Simulation summary

Calculations on a Zn atom (bonded to 5 O; 2.76 Å from the defect) at interstitial H (charge -1; as H on metal; nearest metals Zn at 1.7 Å, In at 1.8 Å, Zn at 2.8 Å, In at 2.8 Å and Ga at 2.9 Å) in InGaZnO₄ in the amorphous phase with r2SCAN (remark: such values missed their lab check; a learned potential made the glass; usually not the lowest form at this charge) yield a ⁶⁷Zn quadrupole coupling constant (C_Q) of -11.7 MHz and an EFG asymmetry parameter η of 0.76.

Calculations on a free-standing 1.12 nm thick (110) film of Mo (space group Im-3m) (5 atomic layers, with 7.1 Cl atoms/nm² adsorbed in an ordered layer on the top face, 300 K, current along [1-1-1], by projection on atomic spheres) with r2SCAN (remark: the adsorbed atoms are so close that they probably repel and overlap) yield a fraction of the ballistic conductance carried by the adsorbed Cl atoms of 1.2 %, a fraction of the ballistic conductance carried by layer 1 from the top of 24.0 %, a fraction of the ballistic conductance carried by layer 2 from the top of 13.6 %, a fraction of the ballistic conductance carried by layer 3 from the top of 15.7 %, a fraction of the ballistic conductance carried by layer 4 from the top of 14.6 % and a fraction of the ballistic conductance carried by layer 5 from the top of 31.1 %.

With rev-vdW-DF2, we obtain for the reaction Ru(cymene)(tmm)* → Ru(CH2C(CH)CH2)(cymene)* + H* on Ru(0001) precovered with 5.0 H per nm² (1.59 nm² cell, cymene: p-cymene, tmm: trimethylenemethane) (remark: the search may have missed a lower arrangement of the layer) a transition-state C–H bond length for the bond being broken of 1.58 Å, a TS imaginary mode frequency with a frozen slab (absolute value) of 963 1/cm, a q_ads(TS), net Bader charge of -0.01 e and a ZPE(TS) − ZPE(reactant state) of -0.15 eV.

Calculations on an ordered monolayer of the carboxylic acid C3H6O2 (R-COOH → RCOO* + H*, R = ethyl, H* on a surface anion) on pristine (111) face of Cu₂O (3.23 molecules per nm², 1 per cell) with rev-vdW-DF2 (remark: a non-stoichiometric surface may be more stable; protons moved, so the layer isn't quite the equation's product; includes a rearrangement of the surface) yield an average number of bonds formed with the substrate of 1 per molecule and a d(O_mol–Cu_surf) of 1.87 Å.

Calculations on the reaction N-H* + Mo(NMe2)4 → N-Mo(NMe2)3* + HNMe2 (Mo(NMe2)4 = tetrakis(dimethylamido)molybdenum) at a full inhibitor layer of acetylacetone (enol) (bound by Hacac + NH2* → C5H7O2* + NH3; 3.4 per nm²), less one molecule per cell, on amorphous Si3N4 with 4.3 NH2 and 4.3 NH per nm² (1.16 nm² cell) with optB88-vdW//r2SCAN+rVV10 (remark: not checked against measurements; its edge-sharing tetrahedra may be unusually reactive; one patch of a glass that a learned potential made; the slab has a lower form) yield a TS energy relative to separated reactants of 2.45 eV, an activation energy from the adsorbed state of 3.70 eV, a transition-state destabilization by the inhibitor (positive if raised), inhibited minus uninhibited surface at their respective best sites of 2.72 eV and an overall energy change of reaction from isolated reactants to isolated products of 0.79 eV.

With ωB97X-D3(BJ), we obtain for gaseous MnI2 (name: manganese diiodide) a Hirshfeld charge on Mn of 0.44 e, a per-atom I Hirshfeld charge of -0.22 e, a Mn Hirshfeld spin population of 4.76 and a Hirshfeld atomic spin population of each I of 0.12.

Calculations on vacancy-compensated N-doped Hf₀.₅Zr₀.₅O₂ in the antipolar Pbca phase (anion sites 3.12% N, O sites 1.56% vacant) (stress-free, one quasi-random Hf16Zr16O61N2 cell) with HSE06 on r2SCAN+rVV10 geometries (remark: not checked against measurements) yield an E − E_Pca2_1 of -7.3 meV per formula unit.

Calculations on a Si-on-O substitution (Si_{O}) in monoclinic ZrO₂ (on the 4e site with 3 Zr + 1 O neighbours at a mean 2.21 Å) with DD-RSH-CAM (remark: an unsure finite-size correction) yield a (6+/4+) charge transition level above the VBM of 3.78 eV and a (6+/4+) charge transition level below the CBM of 2.51 eV.